Simulation summary

| Formula | Space group | System | Theory | Calculated band gap [eV] |
|---|---|---|---|---|
| Ti₄CO (110) surface | I4₁md | 7.4 Å film | HISS | 0.0 |